{"formula": "intermediate in the aqueous cleavage of the Ge-H bond of Ge(SiH3)3-H (a cluster model of SiGe) by F⁻", "case": "3 further explicit waters, etchant at 1 mol/L, direct path with no adduct; at this point: with the bond broken and a new group on the center", "xc": "B3LYP-D4/C-PCM", "Ge–H(leaving group) distance [angstrom]": 4.085}
{"formula": "an isolated pair of neutral B and Ir atoms", "case": "lowest electronic state found", "xc": "scalar-relativistic r2SCAN", "ε_HOMO(R = 1.1 Å) [eV]": -4.92, "ε_HOMO(R = 1.2 Å) [eV]": -4.76, "ε_HOMO(R = 1.3 Å) [eV]": -4.67, "ε_HOMO(R = 1.4 Å) [eV]": -4.63, "ε_HOMO(R = 1.5 Å) [eV]": -5.54}
{"formula": "Chevrel-phase Mo6TlS8", "case": "r2SCAN-optimized geometry", "xc": "r2SCAN + Boltzmann transport with a constant relaxation time", "remark": "this method missed its lab check on Hall coefficients for a constant mean free path", "low-field ordinary Hall constant at 295 K for a field applied along the a direction (positive if hole-like) [×10⁻¹⁰ m³/C]": -12.2, "low-field ordinary R_H (295 K, H ∥ c) [×10⁻¹⁰ m³/C]": -7.55, "direction-averaged ordinary low-field Hall coefficient R_H at 295 K (negative for electrons) [×10⁻¹⁰ m³/C]": -10.6}
{"formula": "Ti solute in the Σ19 (331)/[1-10] symmetrical tilt grain boundary of fcc Cu", "case": "solute concentration at the boundary of 1 atom/1.11 nm²", "xc": "RPBE", "remark": "only its sign in r2SCAN was checked against measurements", "change in Griffith work of interfacial separation per solute atom (Rice-Wang, negative if embrittling), solute at the energetically preferred site on either fracture surface [eV]": 0.04}
{"formula": "third transition state in the aqueous cleavage of the Si-N bond of Si(NH2)2(OH)-NHSiH3 (a cluster model of silicon nitride) by HF with HCl", "case": "3 further explicit waters, etchant at 1 mol/L, its parts already together, associative path; at this point: H transfer", "xc": "B3LYP-D4/C-PCM", "Si–N(leaving group) distance [angstrom]": 1.822, "imaginary frequency magnitude [cm⁻¹]": 536}
{"formula": "tetragonal hafnium oxide", "case": "Y_Hf", "xc": "r2SCAN", "yttrium Bader net charge at a total defect charge of -1 [e]": 2.25}
{"formula": "amorphous InGaZnO4 (cooled at 270 K/ps)", "case": "O atom (bonded to 2 In and 2 Zn; 3.97 Å from the defect) at interstitial H (charge -1; as a hydroxyl; nearest metals Ga at 2.4 Å, In at 2.5 Å, Zn at 2.6 Å, In at 2.7 Å and Zn at 2.7 Å)", "xc": "r2SCAN", "remark": "not checked against measurements; a learned potential made the glass; it may ionize in a larger cell; metals trap two of the electrons, and in HSE06 such forms are almost never as stable as charge +1; includes a lasting rearrangement of the glass; without the cell's charged background, about 0.2 eV higher per unit of positive charge; with the core hole its sign may differ", "ΔE_B(O 1s, initial state) with respect to the pristine-film O average [eV]": 0.04, "initial-state contribution to the O 1s binding energy shift, referenced to the same atom with no defect present [eV]": -0.04}
{"formula": "gaseous Fe(CO)3(PH3)", "case": "name: tricarbonyl(phosphine)iron", "xc": "ωB97M-V//ωB97X-D3(BJ)", "remark": "a ground state's spin is unsure", "positive-ion energy change on relaxing from the neutral's geometry [eV]": -0.69, "ΔE_relax (anion, neutral geometry → anion geometry) [eV]": -0.56}
{"formula": "interstitial Ca in amorphous Si3N4", "case": "net charge 0, mean of per-cell minimum-energy sites", "xc": "r2SCAN+rVV10 on r2SCAN geometries", "remark": "not checked against measurements; a learned potential made the glass; the guest binds to a flaw of the glass in some cells", "dissolution energy relative to bulk Ca [eV]": -2.25, "E_sol (ref. free Ca atom) [eV]": -4.48}
{"formula": "substitutional Sn at the Ta site 0.8 Å below the Si-terminated TaSi2(10-12) surface", "case": "Sn does not stay on-site when relaxed", "xc": "r2SCAN+rVV10 on rescaled rev-vdW-DF2 geometries", "remark": "the same calculation in rev-vdW-DF2 missed its lab check on pure metals; reference state: metastable, as a structure with a displaced host atom lies lower", "E_segr from a like site at 4.2 Å depth to this site (negative if exothermic) [eV]": -3.43}
{"formula": "AlTa2C", "sg": "P6_3/mmc, #194", "case": "H bound to the Al vacancy, H at a site neighboring 3 Ta", "xc": "r2SCAN", "Bader charge on H [e]": -0.57, "hydrogen atomic volume V from Bader partitioning [Å^3]": 6.6}
{"formula": "H-terminated GaN(0001)-(2×2) with N adatoms", "case": "neutral Ca atom on Ga's site, 1.05 nm² simulation cell", "xc": "RPBE//r2SCAN+rVV10", "remark": "r2SCAN+rVV10 missed its lab check; the polar slab has an unscreened field", "segregation energy from the fifth atomic layer to the top atomic layer (a site that bears an adatom) (negative if favourable) [eV]": -1.88, "energy change on moving the solute from the fifth to the third atomic layer (negative if favourable) [eV]": -1.69}
{"formula": "an isolated pair of neutral Ni and Pb atoms", "case": "lowest electronic state found, relative to the separate atoms", "xc": "scalar-relativistic Hartree-Fock", "remark": "not checked against measurements", "interaction energy ΔE_int at 0.8 Å [eV]": 496.6, "interaction energy ΔE_int at 0.9 Å [eV]": 309.0}
{"formula": "tetragonal barium titanate", "sg": "P4mm, #99", "case": "Sb_Ti, μ_Sb − μ_Sb(elemental) = 0 eV, μ_Ti − μ_Ti(elemental) = 0 eV", "xc": "r2SCAN with HSE06 band edges + a hydrogenic model with r2SCAN's band mass", "remark": "the perfect host is probably unstable at 0 K; not checked against measurements", "defect formation energy ΔH_D,q (q = 0, E_F = E_V) [eV]": 6.55}
{"formula": "peroxide defect formed by hole self-trapping (charge state +2) in amorphous In-Ga-Zn-O (In:Ga:Zn = 10:1:1)", "case": "charge +2, as a peroxide ion, with O bonded to In at 2.27 Å, In at 2.35 Å, In at 2.40 Å, and O bonded to Ga at 1.98 Å, Zn at 2.16 Å, In at 2.46 Å", "xc": "r2SCAN", "remark": "a learned potential made the glass", "d(O–O) [angstrom]": 1.509, "highest harmonic wavenumber of the defect with the host atoms frozen [cm⁻¹]": 825, "average Bader effective charge of the O in question [e]": -0.72}
{"formula": "amorphous In-Ga-Zn-O (In:Ga:Zn = 1:3:6)", "case": "Zn atom (bonded to 4 O; 3.12 Å from the defect) at an O vacancy (charge +2; the missing O was bonded to 1 Ga and 3 Zn; nearest metals Zn at 1.9 Å, Zn at 2.4 Å, Ga at 2.8 Å, Zn at 3.0 Å and Zn at 3.1 Å)", "xc": "r2SCAN", "remark": "such values missed their lab check; a learned potential made the glass", "QCC C_Q for Zn-67 [MHz]": 24.8, "electric-field-gradient (EFG) asymmetry η": 0.33}
{"formula": "wurtzite Al0.75Sc0.25N with 8.33% Ca and 8.33% Hf on the cation sublattice", "case": "zero stress, one Al28Sc12Hf4Ca4N48 special quasirandom structure (SQS), single-domain", "xc": "LDA", "remark": "the same calculation in r2SCAN+rVV10 missed its lab check", "piezo coefficient d33 [pm/V]": 45.4, "piezo coefficient d31 [pm/V]": -16.5, "piezo coefficient d15 [pm/V]": -2.9, "piezoelectric strain coefficient d33,f of a laterally clamped film, along c [pm/V]": 18.16}
{"formula": "H-terminated Si(110) (apart from the reaction site)", "case": "loss peak (mostly the symmetric Ge-H stretch of GeH3 bonded to Si) in the infrared difference spectrum (after less before, reacting groups only, field normal to the surface, 20 cm-1 line width) of the step GeH3* → GeH* + H2(g) (at two bonded surface atoms (Si-GeH3 and Si-H)), slab model with a cell area of 1.3 nm²", "xc": "r2SCAN+rVV10", "remark": "not checked against measurements; this method's intensities are noisy on Si and Ge, and weak ones by twofold or more; the product may have lower forms", "IR int. loss (normalized per cell, height-matched single line) [km/mol]": 45}
{"formula": "α-quartz SiO2", "sg": "P3221", "case": "C on O's site next to P on Si's site, charge +1, spin 1, about C1 symmetry, nucleus: P with 3 O at 1.53 Å and 1 C at 1.71 Å, part of the defect, 1.71 Å from the atom with the most spin", "xc": "DD-PBE0 on HSE06 geometries", "remark": "the isotropic part lacks core polarization", "³¹P Fermi contact hyperfine constant [MHz]": -80.8, "³¹P anisotropic hyperfine coupling constant b (A∥ = a + 2b) [MHz]": -5.54}
{"formula": "wurtzite-structure AlN with 16.7% of its cation sites occupied by Sc", "case": "fully relaxed Al40Sc8N48 supercell, one special quasi-random structure", "xc": "r2SCAN+rVV10", "static relative permittivity ε_r normal to c at constant strain": 8.61, "ε_33^S (static)": 10.92}
{"formula": "interstitial Li in amorphous La2O3", "case": "defect charge +1, E_F at mid-gap, mean over cells (lowest-energy site in each)", "xc": "r2SCAN", "remark": "not checked against measurements; a learned potential made the glass; the glass settled further in some cells", "dissolution energy relative to bulk Li [eV]": -1.87, "E_sol (ref. free Li atom) [eV]": -3.45}
{"formula": "CH3NCH* on Co/Si-terminated CoSi(100)", "xc": "optB88-vdW//rev-vdW-DF2", "remark": "the same calculation in rev-vdW-DF2 missed its lab check", "formation energy E_f with respect to gaseous CH4, NH3 and H2 [eV]": 1.72}
{"formula": "amorphous In-Ga-Zn-O (In:Ga:Zn = 1:3:2)", "case": "O atom (bonded to 1 Ga and 2 Zn; 3.19 Å from the defect) at an O vacancy holding one H (charge +1; as H on metal; the missing O was bonded to 1 In, 1 Ga and 2 Zn; nearest metals Ga at 1.8 Å, Zn at 1.9 Å, In at 2.4 Å, Zn at 2.6 Å and Ga at 3.6 Å)", "xc": "HSE06 on r2SCAN geometries", "remark": "such values missed their lab check; a learned potential made the glass", "¹⁷O C_Q [MHz]": 4.53}
{"formula": "Pd adsorbed on free-standing monolayer 1T-HfS2", "xc": "dielectric-dependent range-separated hybrid r2SCAN", "remark": "such values missed their lab check", "(1+/0) defect level above the top of the valence band [eV]": 0.58, "(1+/0) defect level below the bottom of the conduction band [eV]": 2.48, "vacuum-aligned ε(+1/0) [eV]": -6.92}